TaVSi2SbP (space group P4mm, No. 99) by PBEsol+DMFT -> largest local d moment surviving at long times in the paramagnet 0.133 μB, instantaneous d-shell moment (maximum over sites) 1.816 μB, quasiparticle mass enhancement 1/Z 1.120
TiBiS2 (space group P-6m2), +3.6% shear strain between [11-20] and [0001] by PBEsol+DMFT -> largest local d moment surviving at long times in the paramagnet 0.376 μB, instantaneous d-shell moment (maximum over sites) 1.556 μB, quasiparticle mass enhancement 1/Z 1.312